Simulation summary

- 4H-silicon carbide (space group P63mc), Ir(Si), polytype: 4H, defect charge: 0, total spin: 1/2, Si site: hexagonal, approx. defect point group: Cs: PBEsol on HSE06 geometries total spin-up minus spin-down population of the C atoms 0.43 electrons, total spin-up minus spin-down population of the Ir atoms 0.32 electrons, total spin-up minus spin-down population of the Si atoms 0.25 electrons